Computed values

Cs2Ca3(SO4)4 (P21/c); DFT (r2SCAN); B_0: 33 GPa
Ni2Sc2Si (Immm, no. 71); DFT (r2SCAN); B_0: 130 GPa
TbBe13 (Fm-3c); DFT (r2SCAN); B_0: 114 GPa
C6H16F4N2Si (P21, no. 4); r2SCAN+rVV10; B_0: 15 GPa
Ti2Cr2C3 (C2/m); DFT (r2SCAN); B_0: 197 GPa
CsLaC2O6 (C2/c, no. 15); DFT (r2SCAN); B_0: 51 GPa
Zr4InSe8 (R-3m, no. 166); r2SCAN+rVV10; B_0: 22 GPa
NiCo2Y2B6 (Cmmm, no. 65); DFT (r2SCAN); B_0: 206 GPa